Simulation summary

1. tetragonal Y$_5$BTe$_4$ (space group I4): r2SCAN+rVV10 plasma frequency 3.23 eV, rms Fermi velocity 5.30 ×10⁵ m/s, resistivity times mean free path 25.4 ×10⁻¹⁶ Ω m², lowest plasma frequency 2.96 eV, highest plasma frequency 3.70 eV, resistivity times mean free path along best axis 20.4 ×10⁻¹⁶ Ω m²